Crystal  Functional  Remark  Log10 of the forward rate constant in s⁻¹ (200 °C)  Log10 of the forward rate constant in s⁻¹ (300 °C)  Log10 of the forward rate constant in s⁻¹ (400 °C)  Log10 of the backward rate constant in s⁻¹ (300 °C, per site at unit coverages)
Mo(NO)_ads → Mo_ads + NO_ads on molybdenum (111)  harmonic transition-state theory on rev-vdW-DF2  this method missed its lab check on barriers; only an estimate, as no saddle converged  10.0  10.5  10.9  8.5
reaction Ru(Cp)* → Ru(cyclo[CCHCHCHCH])* + H* on Ru(0001)  harmonic transition-state theory on rev-vdW-DF2  this method missed its lab check on barriers  3.2  4.7  5.8  3.1